Task: estimate the HSE06-D3(BJ)//r2SCAN+rVV10 result for the reaction Mo(CO)6 → Mo(CO)5* + CO on (101) surface of α-cristobalite SiO2 with an areal chlorine density of 4.9 nm⁻² (1.63 nm² cell) (remark: r2SCAN+rVV10 missed its lab check on barriers).
Answer: activation barrier (from the adsorbed state) 1.48 eV and transition-state energy (relative to the separated reactants) 0.94 eV

Task: estimate the RPBE//r2SCAN+rVV10 result for the etch step (*Ge)2(*SiH)SiF + HF(g) → (*Ge)(*SiH)SiF2 + *GeH (HF breaking the Si-Ge back bond; Ge in place of two of the site's Si neighbours) on dimer-reconstructed Si(100)-(2×1) surface with each dimer atom capped by one H (1.18 nm² cell) (remark: r2SCAN+rVV10 missed its lab check on barriers).
Answer: activation barrier (from the adsorbed state) 1.52 eV, transition-state energy (relative to the separated reactants) 1.46 eV and reverse barrier 1.70 eV